Simulation summary

[rev-vdW-DF2] the reaction Ta(N(CH3)2)5(g) + 3/2 [AlCl3]2(g) + 2 H2(g) → Al3Ta(s) + 5 CH3NCH2(g) + 9 HCl(g) (remark: this method missed its lab check, putting depositions too far uphill): electronic reaction energy = 16.66 eV, reaction free energy with each gas at 1 bar (200 °C) = 8.89 eV, reaction free energy with each gas at 1 bar (300 °C) = 7.46 eV, reaction free energy with each gas at 1 bar (400 °C) = 6.03 eV
[r2SCAN+rVV10] free-standing Hf₀.₅Zr₀.₅O₂ slab (parent phase: polar orthorhombic Pca21, orientation: (111), cation layers: 5), polar axis c, Hf and Zr in alternate planes, with 1 H2O taken up on each face and 1 × (H⁺ taken off on the positive face and H⁺ added on the negative face) per 45 Å² cell (remark: the same calculation in HSE06 missed its lab check; sensitive to the arrangement of H; the k-mesh can miss a band edge): ionisation energy (from the bulk band edge, polarization's positive face) = 6.97 eV, ionisation energy (from the bulk band edge, polarization's negative face) = 6.29 eV
[harmonic transition-state theory on optB88-vdW//rev-vdW-DF2] CF₃CHCHC(CF₃)O* → CF₃CCHC(CF₃)O* + H* on the Al-terminated θ-CuAl₂(001) surface (remark: the same calculation in rev-vdW-DF2 missed its lab check on barriers; the surface itself rearranges): log10 of the backward rate constant in s⁻¹ (300 °C, per site at unit coverages) = 5.9
[ωB97M(2)//PBE0-D3(BJ)] gas-phase reaction GeMe3F → GeMe2F + Me: bond dissociation enthalpy at 298 K = 348.0 kJ/mol
[a mean-field microkinetic model on RPBE//rev-vdW-DF2 (worse than guessing on published processes)] thermal ALD of Ir on Ir(111) from Ir(CH2CHCHCH2)Cp, then CH3CH2I, then H2, doses: 10 Pa for 2 s then 100 Pa for 10 s then 100 Pa for 10 s, with 5 s purges (remark: this model missed its lab check; the model has no sink for the precursor's carbon, so any that stays limits growth; no growth of Ir, with solid C favoured; that may be false, as this functional puts deposition too far uphill): net Ir growth per cycle (200 °C) = 0.00 atoms/nm², net Ir growth per cycle (300 °C) = 0.00 atoms/nm², net Ir growth per cycle (400 °C) = 0.00 atoms/nm²
[HSE06-D3(BJ)//r2SCAN+rVV10 with a CCSD(T) cluster correction] Si(100)-(2×1), with one Cl on each dimer atom, etch step (*Ge)SiCl3 + Cl(g) → *Ge• + SiCl4(g) (Cl• breaking the last Si-Ge back bond, from the Si side; once the site has reacted with 2 Cl2; Ge in place of two of the site's Si neighbours), 1.18 nm² cell (remark: this method missed its lab check on barriers; includes the strain of a crowded layer; semilocal DFT tends to lower or remove radicals' barriers): activation barrier (from the adsorbed state) = 0.58 eV
[rev-vdW-DF2] hydroxylated (0001) surface of α-Al₂O₃ at a bridging OH coverage of 15.3 nm⁻², band of the O-H stretch of OH bonded to two Al (the higher in wavenumber of 2 such; 3 modes per cell) at the reacting site before the step O-H* + MoCl5 → O-MoCl4* + HCl, 1.4 nm² cell: mean length of the stretching bonds = 0.968 Å
[scalar-relativistic r2SCAN] neutral Sn atom interacting with a neutral Pb atom in vacuum, lowest electronic state found, relative to the separate atoms (remark: not checked against measurements; lacks spin-orbit coupling, which matters here): interaction energy (2 Å apart) = 3.091 eV, interaction energy (2.2 Å apart) = -0.105 eV, interaction energy (2.4 Å apart) = -1.611 eV